non-crystalline Si41N21H38 (ρ = 2.170 g/cm³)
functional: DFT-r2SCAN
remark: a learned potential made the glass
static relative permittivity: 8.678

non-crystalline 60Al2O3·32BaO·8SiO2
functional: DFT-r2SCAN
remark: a learned potential made the glass
static relative permittivity: 9.347

non-crystalline Si0.64Ba0.36O0.447N0.795
functional: DFT-r2SCAN
remark: a learned potential made the glass
static relative permittivity: 11.773

amorphous Al57Si23Mg20 oxide
functional: DFT-r2SCAN
remark: a learned potential made the glass
static relative permittivity: 7.076

non-crystalline Ge27As25Te29Se19
functional: DFT-r2SCAN
remark: a learned potential made the glass
static relative permittivity: 19.120

amorphous Al39Zn34Sn27 oxide
functional: DFT-r2SCAN
remark: a learned potential made the glass
static relative permittivity: 11.813

non-crystalline Ge27Si37Te36
functional: DFT-r2SCAN
remark: a learned potential made the glass
static relative permittivity: 18.178

amorphous Si64Ca36 oxynitride with 44% N
functional: DFT-r2SCAN
remark: a learned potential made the glass
static relative permittivity: 9.681

non-crystalline 65.4HfO2·15.4La2O3·12.8Nb2O5·6.4ZrO2
functional: DFT-r2SCAN
remark: a learned potential made the glass
static relative permittivity: 19.653

non-crystalline Ge36P11Se53
functional: DFT-r2SCAN
remark: a learned potential made the glass
static relative permittivity: 13.093

amorphous Si63C28N9 at 2.342 g/cm³
functional: DFT-r2SCAN
remark: a learned potential made the glass
static relative permittivity: 12.491

non-crystalline 39TiO2·37SiO2·24HfO2
functional: DFT-r2SCAN
remark: a learned potential made the glass
static relative permittivity: 13.052

non-crystalline Ge45Te39Se16
functional: DFT-r2SCAN
remark: a learned potential made the glass
static relative permittivity: 23.803

non-crystalline 56Ta2O5·16.4Al2O3·27.6SiO2
functional: DFT-r2SCAN
remark: a learned potential made the glass
static relative permittivity: 11.952

non-crystalline 72.4In2O3·27.6WO3
functional: DFT-r2SCAN
remark: a learned potential made the glass
static relative permittivity: 18.449

non-crystalline 94Ta2O5·6Nb2O5
functional: DFT-r2SCAN
remark: a learned potential made the glass
static relative permittivity: 19.642

amorphous Ge22Sb18Se60
functional: DFT-r2SCAN
remark: a learned potential made the glass
static relative permittivity: 16.299

non-crystalline As41S59
functional: DFT-r2SCAN
remark: a learned potential made the glass
static relative permittivity: 9.357

non-crystalline Si0.69Y0.26Al0.05O0.923N0.615
functional: DFT-r2SCAN
remark: a learned potential made the glass
static relative permittivity: 10.050

non-crystalline 29.1Al2O3·28.3In2O3·42.5ZnO
functional: DFT-r2SCAN
remark: a learned potential made the glass
static relative permittivity: 12.189

non-crystalline 52.7Ta2O5·38.2ZrO2·9.2HfO2
functional: DFT-r2SCAN
remark: a learned potential made the glass
static relative permittivity: 21.001

amorphous Hf34Si34Ta32 oxide
functional: DFT-r2SCAN
remark: a learned potential made the glass
static relative permittivity: 10.337

non-crystalline 65.3Ta2O5·34.7SiO2
functional: DFT-r2SCAN
remark: a learned potential made the glass
static relative permittivity: 14.664

non-crystalline 81.7SnO2·13.6In2O3·4.7Al2O3
functional: DFT-r2SCAN
remark: a learned potential made the glass
static relative permittivity: 15.101

non-crystalline 52Al2O3·35B2O3·13P2O5
functional: DFT-r2SCAN
remark: a learned potential made the glass
static relative permittivity: 5.233

non-crystalline 66.7Ta2O5·33.3GeO2
functional: DFT-r2SCAN
remark: a learned potential made the glass
static relative permittivity: 16.206

amorphous Ta69Ti31 oxide
functional: DFT-r2SCAN
remark: a learned potential made the glass
static relative permittivity: 24.052

amorphous Ge41Te33S26
functional: DFT-r2SCAN
remark: a learned potential made the glass
static relative permittivity: 17.511

non-crystalline Ge11Sb31Se25S33
functional: DFT-r2SCAN
remark: a learned potential made the glass
static relative permittivity: 19.844

non-crystalline Sn15Ge7As13Se65
functional: DFT-r2SCAN
remark: a learned potential made the glass
static relative permittivity: 13.564

amorphous Ti74Nb21Ge5 oxide
functional: DFT-r2SCAN
remark: a learned potential made the glass
static relative permittivity: 25.263

non-crystalline 56Al2O3·44Nb2O5
functional: DFT-r2SCAN
remark: a learned potential made the glass
static relative permittivity: 13.121